DFT results

We ran r2SCAN on a neutral Nb vacancy in hexagonal ZrTa₂NbN₄ (P6̄m2) (32-atom host supercell, chemical potentials taken from the elemental phases) and found that its energy of formation is 2.38 eV.
When a neutral Ru-on-P antisite in YbRu2P2 (I4/mmm) (25-atom cell, from the pure elements) is calculated with r2SCAN (remark: doubtful), the energy of formation is 3.31 eV.
When a neutral Hf vacancy (8-fold site) in tetragonal Hf₃TaRu₂ (P4/mmm) (24-atom host supercell, chemical potentials taken from the elemental phases) is calculated with r2SCAN (remark: doubtful: it includes the strain energy of another functional's geometry), the energy of formation is 4.49 eV.
When a neutral Fe vacancy in FeCoHfSi2 (I-4m2) (25-atom cell, from the pure elements) is calculated with r2SCAN, the energy of formation is 0.65 eV.
When a neutral Cu vacancy (site 3 of 3) in rhombohedral YZr₂Cu₉ (R3̄m) (36-atom host supercell, chemical potentials taken from the elemental phases) is calculated with PBEsol, the energy of formation is 1.61 eV.
When a neutral Ir vacancy in tetragonal Ti₂Ir (I4/mmm) (Ir-rich limit, 27-atom supercell) is calculated with MS-PBEl (remark: doubtful: it includes the strain energy of another functional's geometry), the energy of formation is 2.94 eV.
We ran r2SCAN on a neutral Sb-on-Ge antisite in Au4GeSb3 (Pm-3m) (32-atom cell, from the pure elements) and found that its energy of formation is -0.54 eV.
We ran r2SCAN on a neutral Cu interstitial defect in rhombohedral La₂PoH₄ (R3̄m) (49-atom host supercell, chemical potentials taken from the elemental phases) and found that its energy of formation is 1.49 eV.
We ran MACE-MPA-0 (machine-learned potential) on a neutral Ti vacancy (14-fold site) in tetragonal Ti₃WCo₂ (P4/mmm) (24-atom host supercell, chemical potentials taken from the elemental phases) and found that its energy of formation is 3.00 eV.
We ran MS0 on a neutral H interstitial defect in monoclinic BaTiO₃ (C2/m) (30-atom host supercell, chemical potentials taken from the elemental phases) (remark: doubtful: it includes the strain energy of another functional's geometry) and found that its energy of formation is 0.85 eV.
We ran PET-MAD-S 1.6 (machine-learned potential) on a neutral Y vacancy (next to 7 Pd, 6 Y and 1 Zn) in trigonal Y₃Pd₂Zn (P3̄m1) (36-atom host supercell, chemical potentials taken from the elemental phases) and found that its energy of formation is 1.23 eV.
We ran r2SCAN+D3(BJ)-ATM on a neutral O vacancy (site 2 of 3) in orthorhombic MgSO₄ (Pmn2₁) (24-atom host supercell, chemical potentials taken from the elemental phases) and found that its energy of formation is 2.99 eV.
When a neutral Se vacancy (site 1 of 2) in rhombohedral InGa₃Te₂Se₂ (R3m) (32-atom host supercell, chemical potentials taken from the elemental phases) is calculated with vdW-DF3-opt1 (remark: doubtful: it includes the strain energy of another functional's geometry), the energy of formation is 2.55 eV.
When a neutral Rh-on-Si antisite in ScRh2Si (I4/mmm) (32-atom cell, from the pure elements) is calculated with HSE06 (remark: doubtful: it includes the strain energy of another functional's geometry), the energy of formation is 0.92 eV.
When a neutral H interstitial defect in monoclinic In₅As₂Sb₃ (Cm) (30-atom host supercell, chemical potentials taken from the elemental phases) is calculated with PBEsol (remark: doubtful), the energy of formation is 1.09 eV.
When a neutral Sn vacancy in trigonal Ca₃PtGa₃Sn₂ (P31m) (27-atom host supercell, chemical potentials taken from the elemental phases) is calculated with r2SCAN+SOC (remark: doubtful: it includes the strain energy of another functional's geometry), the energy of formation is 0.93 eV.
We ran PBEsol on a neutral N vacancy (site 1 of 3) in trigonal Zr₅TiN₆ (P3̄m1) (36-atom host supercell, chemical potentials taken from the elemental phases) and found that its energy of formation is 3.40 eV.
When a neutral Si-on-Fe antisite in tetragonal CaFeNiSi₂ (I4̄m2) (45-atom host supercell, chemical potentials taken from the elemental phases) is calculated with PBEsol, the energy of formation is 0.56 eV.
When the neutral S self-interstitial in monoclinic KAgCdS₂ (P2/c) (30-atom host supercell, chemical potentials taken from the elemental phases) is calculated with r2SCAN, the energy of formation is 0.65 eV.
When a neutral S vacancy (site 4 of 10) in trigonal Hf₃ZrTaS₁₀ (P3m1) (45-atom host supercell, chemical potentials taken from the elemental phases) is calculated with r2SCAN+D3(BJ), the energy of formation is 2.85 eV.
We ran LDA on a neutral Hg-on-Cd antisite in tetragonal Cd₂HgS₂Se (I4̄m2) (30-atom host supercell, chemical potentials taken from the elemental phases) (remark: doubtful: it includes the strain energy of another functional's geometry) and found that its energy of formation is 0.77 eV.
We ran PBEsol on a neutral Ga vacancy (site 3 of 5) in monoclinic InGa₅Al₂P₈ (Pm) (32-atom host supercell, chemical potentials taken from the elemental phases) and found that its energy of formation is 4.21 eV.
We ran r2SCAN+rVV10 on a neutral H interstitial in ZrNbAlC (P-6m2) (32-atom cell, from the pure elements) and found that its energy of formation is -0.35 eV.
When a neutral Ge vacancy (site 1 of 9) in monoclinic Ge₉Si₅ (Cm) (Si-rich limit, 42-atom supercell) is calculated with r2SCAN, the energy of formation is 3.14 eV.
When a neutral P-on-Sb antisite (site 3 of 4) in rhombohedral InGa₄PSb₄ (R3m) (30-atom host supercell, chemical potentials taken from the elemental phases) is calculated with HSE06 (remark: doubtful: it includes the strain energy of another functional's geometry), the energy of formation is -0.17 eV.
When a neutral Sc vacancy (site 1 of 2) in monoclinic Sc₂In₃GaN₆ (Pm) (24-atom host supercell, chemical potentials taken from the elemental phases) is calculated with PBEsol (remark: doubtful), the energy of formation is 9.16 eV.
We ran PBEsol on a neutral Zn vacancy (site 1 of 3) in rhombohedral HgZn₅S₄Te₂ (R3) (24-atom host supercell, chemical potentials taken from the elemental phases) and found that its energy of formation is 2.67 eV.
When a neutral O vacancy (site 2 of 3) in orthorhombic Cs₃ReO₅ (Cmcm) (36-atom host supercell, chemical potentials taken from the elemental phases) is calculated with r2SCAN, the energy of formation is 3.39 eV.
When a neutral Ni-on-Rh antisite (next to 8 Ni and 4 Rh) in tetragonal Rh₃Ni₂ (I4/mmm) (Ni-rich limit, 25-atom supercell) is calculated with r2SCAN, the energy of formation is -0.35 eV.
We ran HSE06 on a neutral Y-on-Al antisite in YCu3Al2 (P6/mmm) (54-atom cell, from the pure elements) (remark: doubtful: it includes the strain energy of another functional's geometry) and found that its energy of formation is 2.01 eV.
When a neutral In vacancy in orthorhombic InAsO₄ (Cmcm) (36-atom host supercell, chemical potentials taken from the elemental phases) is calculated with HSE06 (remark: doubtful), the energy of formation is 10.01 eV.
We ran SOGGA on the neutral Ca self-interstitial in hexagonal CaPd₂Sn (P6₃/mmc) (32-atom host supercell, chemical potentials taken from the elemental phases) (remark: doubtful: it includes the strain energy of another functional's geometry) and found that its energy of formation is -0.06 eV.